Crystal	System	Theory	Remark	Core-electron binding energy shift ΔCEBE of O 1s from the O mean in the defect-free film [eV]
a-InGaZnO₄ cooled at a rate of 3 × 10¹² K/s	O atom (of a hydroxyl; neighbours Zn at 2.00 Å (which has 5 O), Zn at 2.05 Å (4 O), In at 2.21 Å (5 O); H at 1.001 Å; 1.0 Å from the defect) at interstitial H (charge +1; as a hydroxyl; nearest metals Zn at 2.4 Å, Zn at 2.4 Å, In at 2.5 Å, Ga at 2.6 Å and Ga at 2.9 Å)	HSE06 ΔSCF on r2SCAN geometries	a learned potential made the glass; includes a lasting rearrangement of the glass; without the cell's charged background, about 0.2 eV higher per unit of positive charge	1.31